Calculated properties

SCAN+rVV10 run on I3F [No. 36] finished: volume = 35.5 Å³/atom
SCAN0 run on rubidium azide [No. 166] finished: volume = 23.0 Å³/atom
r2SCAN run on ordered Hf0.5Zr1.5Pd [No. 99] finished: density of states within about 0.2 eV of the Fermi level = 0.644 states/eV per atom, Drude plasma energy (mean over directions) = 4.452 eV, Drude plasma energy (in the basal plane) = 4.657 eV, Drude plasma energy (along c) = 4.010 eV, resistivity times mean free path, ρλ (mean over directions) = 12.93 10⁻¹⁶ Ω m², resistivity times mean free path, ρλ (in the basal plane) = 12.05 10⁻¹⁶ Ω m²
PBEsol run on PdAg3 [No. 139] finished: density of states within about 0.2 eV of the Fermi level = 0.289 states/eV per atom, mean Fermi velocity = 10.24 10⁵ m/s
MACE-MPA-0 (machine-learned potential) run on Pt4CdSc [No. 216] finished: volume = 17.7 Å³/atom
PET-OMAD-S (machine-learned potential) run on ZnMg3 [P-6m2] finished: formation energy = 0.01 eV/atom
LAK run on Ge4RuP4 [P1] (remark: doubtful: it includes the strain energy of another functional's geometry) finished: formation energy = -0.20 eV/atom
PET-OMat-S (machine-learned potential) run on V2Hf2CN2 [No. 44] finished: formation energy = -1.03 eV/atom